DFT results

MnTiF6 (Fm-3m), (001) surface, 4.0 Å film; HISS; valence band maximum below the vacuum level 9.47 eV
Ti2MoGe6 (C222); PBEsol; ΔEf -0.44 eV/atom